First-principles data

| crystal | space group | case | method | result | experimental value |
|---|---|---|---|---|---|
| BeO | I4/m, no. 87 | (001) biaxial strain, ε = +1.5% | DFT-r2SCAN | lattice constant a 6.896 Å; lattice parameter c 2.748 Å; density 2.543 g/cm³; ⟨dNN⟩ 1.598 Å; shortest O–neighbor distance in the first coordination shell 1.598 Å; longest O–neighbour distance in the first coordination sphere 1.700 Å | unstrained BeO (P63mc): density 3.03 g/cm³ (293 K) |
| Pd9AlIn2 | Immm | - | vdW-DF-cx | DOS within ~0.4 eV of EF 0.493 states/eV per atom | - |
| HgAlSeBr | Cm, no. 8 | - | DFT-PBEsol | enthalpy of formation -0.7 eV/atom | - |
| Sc6TaVO2 | Fm-3m | - | r2SCAN+SOC | magnetic moment per atom 0.3 μB/atom | - |